We ran r²SCAN on an O atom (bonded to 1 In, 1 Ga and 1 Zn; to 1 In, 1 Ga and 2 Zn without the defect; 2.25 Å from the defect) at an O vacancy (charge +2; the missing O was bonded to 1 In, 1 Ga and 2 Zn; nearest metals Zn at 2.2 Å, In at 2.5 Å, Ga at 2.7 Å, Zn at 3.0 Å and In at 3.5 Å) in amorphous InGaZnO4 (cooled at 3 K/ps) (remark: not checked against measurements; a learned potential made the glass; includes a lasting rearrangement of the glass; without the cell's charged background, about 0.2 eV higher per unit of positive charge; with the core hole its sign may differ) and found that its O 1s BE shift (initial state only) vs. mean O BE of the defect-free film is -0.42 eV and its initial-state contribution to the O 1s binding energy shift, referenced to the same atom with no defect present is 0.49 eV.
We ran ωB97M-V//r2SCAN+rVV10 on the reaction O-H* + PH3 → O-PH2* + H2 on amorphous SiO$_2$ film surface with an areal OH density of 4.1/nm² (1.45 nm² cell) (remark: r2SCAN+rVV10 missed its lab check on barriers; one patch of a glass that a learned potential made; the slab has a lower form) and found that its activation energy from the adsorbed state is 3.19 eV and its E$_{TS}$ − E(separated reactants) is 2.73 eV.
When the (33-61) twin boundary in WC-type TaN is calculated with RPBE (remark: not checked against measurements; the cut leaves faces that lie above the crystal's plain ones), the work of separation per unit area is 3.40 J/m2.
We ran PBE0-D3(BJ)//ωB97X-D3(BJ) on the gas-phase dissociative ionization e⁻ + AlHEt → AlEt + H⁺ + 2 e⁻ (remark: not checked against measurements) and found that its E$_{th}$ (thermochemical, 0 K) is 15.69 eV.
We ran r2SCAN+rVV10 on PCl3 adsorbed on bare Ge(100), with buckled dimers (p(2×2)) (coverage 0.78 per nm², intact) (remark: at best metastable, as a reacted form is lower in r2SCAN+rVV10) and found that its surface deformation energy is 0.07 eV, its adsorbate distortion energy is 0.07 eV, its interaction energy of the deformed adsorbate and surface is -1.09 eV, its non-local dispersion part of the adsorption energy is -0.33 eV, its adsorption-induced change in zero-point energy is 0.03 eV and its highest harmonic wavenumber of the adsorbate is 514 cm-1.
When the etch reaction 1/2 Al2O3(s) + 3 CF3COOH(g) → Al(CF3COO)3(g) + 1.5 H2O(g) of bulk Al2O3 (space group R-3c) is calculated with ωB97M-V//r2SCAN+rVV10 (remark: only r2SCAN+rVV10 has a lab check's verdict), the overall reaction energy, normalized per atom removed is 0.93 eV.
When chromium replacing copper at the intrinsic stacking fault on the (111) plane in cubic copper (Cu) (space group No. 225) is calculated with r²SCAN (remark: this method missed its lab check), the change in fault energy per 1% of sites, estimated for a dilute random solid solution is -1.2 mJ/m².
When the reaction CCHNHC* → CCHNC* + H* on Ni(111) is calculated with optB88-vdW//rev-vdW-DF2 (remark: the same calculation in rev-vdW-DF2 missed its lab check), the energy barrier for the surface reaction from the adsorbed initial state is 1.53 eV.
We ran rev-vdW-DF2 on the band of the N-C stretch of CH2 bonded to C and N (mixed with the rock of CH3 bonded to C; the lower in wavenumber of 2 such; 2 modes per cell) at the reacting site after the step Hf(NEtMe)4 → Hf(NEtMe)3* + NEtMe* on clean silicon (100) surface with p(2×2) dimer buckling (1.2 nm² cell) (remark: the product may have lower forms) and found that its harmonic freq. (intensity-weighted avg.) is 834 cm-1.
When polar orthorhombic (Pca2_1) Hf$_{0.5}$Zr$_{0.5}$O$_2$, La on 6.25% of cation sites, Al on 6.25% of cation sites, compensating O vacancies on 3.12% of O sites (stress-free, one quasi-random Hf14Zr14La2Al2O62 cell) is calculated with HSE (remark: not checked against measurements; the polar phase is strongly distorted), the computed E$_g$ (counting any defect levels) is 5.23 eV.
We ran CCSD(T)//PBE0-D3(BJ) on the gas-phase reaction Rh(EtCp)(C2H4)2 + H2 → RhH(C2H4)2 + EtCpH (remark: not checked against measurements) and found that its reaction enthalpy ΔH$_r$ at T = 298 K is 187.9 kJ/mol.
We ran GGA-PBEsol on hydrogen at an interstitial site (H$_{\mathrm{i}}$) in aluminium nitride (AlN) (in the lowest form on its migration path) (remark: not checked against measurements) and found that its lowest of the three principal elastic dipole components, charge -1, Fermi level pinned to the VBM (positive = lattice dilation) is 1.7 eV, its P$_2$ (principal elastic dipole components ordered P$_1$ ≤ P$_2$ ≤ P$_3$, positive = expansive), q = -1, E$_F$ = E$_{VBM}$ is 6.5 eV and its elastic dipole tensor, max. principal value (q = -1, E$_F$ at VBM, > 0 for expansion) is 6.5 eV.
When the aqueous cleavage of the Si-Cl bond of Si(SiH3)3-Cl (a cluster model of silicon after a halogen's etch) by OH⁻ (3 further explicit waters, etchant at 1 mol/L, direct path with no adduct) is calculated with r2SCAN-D4/SMD//B3LYP-D4 (remark: this method missed its lab check; in ωB97M-V/SMD it lies below a neighboring minimum, so is no barrier from that side), the transition-state free energy at 25 °C for silicon–oxygen bond formation, silicon–chlorine bond cleavage and 2 hydrogen transfers, referenced to infinitely separated reactants is 31.8 kJ/mol.
We ran rev-vdW-DF2 on breakdown of CHC(O)O already adsorbed on rhodium (111) into CO$_2$* and CH* and found that its transition-state C–C bond length for the bond being broken is 1.77 angstrom, its imaginary frequency of the transition state (magnitude, rigid slab) is 436 cm-1, its q$_{Bader}$(ads) at the TS is -0.73 e and its zero-point vibrational energy correction to the forward reaction barrier is -0.07 eV.
When gaseous HfCl2(NMe2) (name: dichloro(dimethylamido)hafnium) is calculated with binary-encounter-Bethe (BEB) theory on Hartree-Fock orbitals with an ωB97M-V threshold (remark: not checked against measurements; Hartree-Fock's electronic state may differ from DFT's), the Maxwellian electron-impact ionization rate coefficient at T$_e$ = 2 eV is 7.7e-16 m³/s, the Maxwellian electron-impact ionization rate coefficient at T$_e$ = 3 eV is 4.7e-15 m³/s, the Maxwellian electron-impact ionization rate coefficient at T$_e$ = 5 eV is 2.6e-14 m³/s and the Maxwellian electron-impact ionization rate coefficient at T$_e$ = 10 eV is 1.3e-13 m³/s.
We ran GGA-PBEsol on Hf$_{0.25}$Zr$_{0.75}$O$_2$ in the polar orthorhombic Pca2_1 phase (stress-free, one quasi-random Zr24Hf8O64 cell, uniform polarization reversal with the polar and spacer layers swapping roles) (remark: not checked against measurements; another path to the same state is lower) and found that its energy barrier for polarization reversal is 102.1 meV per formula unit.
We ran BEEF-vdW on rescaled rev-vdW-DF2 geometries on Sn in place of one Al atom 1.1 Å below the Al-terminated Al3Ta(110) surface (remark: the same calculation in rev-vdW-DF2 missed its lab check on pure metals) and found that its Sn-for-Al substitution energy vs. α-Sn(s) and Al(s) is 0.82 eV and its energy of the impurity at this site relative to the same kind of site 4.0 Å deep (negative means more stable here) is -0.71 eV.
When a free-standing [001] nanowire (d = 0.95 nm) of tetragonal titanium monoaluminide (TiAl) (space group No. 123) (indices of the four-atom cell, 18 atoms per repeat, as Al9Ti9, 300 K, current along the wire) is calculated with RPBE on rescaled r2SCAN geometries (remark: not checked against measurements; another spin state competes), the ballistic conductance G$_b$ is 4.00 G₀, the ballistic conductance per unit area is 0.426 ×10¹⁵ S/m², the ballistic conductance per unit area relative to bulk is 0.595, the CRTA conductivity divided by the bulk value at identical τ is 0.312 and the G↑/(G↑ + G↓) in the ballistic limit (↑ = majority spin) is 49 %.
When the isolated neutral Na–Si diatomic system (lowest electronic state found, relative to the separate atoms) is calculated with scalar-relativistic LDA (remark: not checked against measurements), the interatomic potential at 0.8 Å is 92.92 eV, the interatomic potential at 0.9 Å is 57.29 eV, the interatomic potential at 1 Å is 36.93 eV, the interatomic potential at 1.1 Å is 24.84 eV, the interatomic potential at 1.2 Å is 17.31 eV and the interatomic potential at 1.3 Å is 12.38 eV.
When the aqueous cleavage of the Sn-O bond of Sn(CH3)(OH)2-OSn(OH)2CH3 (a cluster model of a tin-oxo resist) by HO2⁻ (keeping its O-O bond) (3 further explicit waters, etchant at 1 mol/L, a path on which the metal first binds the new group) is calculated with ωB97M-V/C-PCM//B3LYP-D4 (remark: this method missed its lab check; no saddle was found, so a constrained structure stands in for it; includes the metal's uptake of water; the metal may hold too few waters; forms with a further bridge, which can be much lower, were left out), the ΔG‡ for Sn-O bond cleavage via TS3 measured from the separated reactants at 25 °C is -23.0 kJ/mol.
We ran B2GP-PLYP-D3(BJ)//ωB97X-D3(BJ) on the gas-phase dissociative electron attachment e⁻ + Se(NHMe)2 → Se(NHMe)⁻ + NHMe (remark: not checked against measurements) and found that its E$_{th}$ (thermochemical, 0 K) is 0.75 eV.
When off-center H_Ru in hexagonal ruthenium metal (Ru) (space group No. 194) is calculated with PBEsol + defect scattering theory, the direction-averaged residual resistivity per atomic percent in the dilute limit is 7.07 μΩ cm per at.%.
When the reaction Si-N + H2O → Si-OH + H-N of one molecule with one Si-N bond in amorphous-phase Si$_2$N$_2$O (at one 1.75 Å bond picked as typical, with the attacked Si bonded to 4 N, and the leaving N to 3 Si at angles of 109° and 121° to the bond) is calculated with r2SCAN+rVV10 (remark: this method missed its lab check on reaction energies; a learned potential made the glass; the attacked bond doesn't fully break), the ΔG$_{rxn}$ (25 °C, each gas at 1 bar) is 1.70 eV, the ΔG$_{rxn}$ (400 °C, each gas at 1 bar) is 2.34 eV and the ΔG$_{rxn}$ (900 °C, each gas at 1 bar) is 3.16 eV.
We ran LDA on w-AlN:Gd with Gd at 33.3% of cation sites ((0001) film at +2% biaxial strain, one quasi-random Al32Gd16N48 cell) (remark: the same calculation in r2SCAN+rVV10 missed its lab check) and found that its piezoelectric coupling coefficient k$_t$^2 is 16.5 %.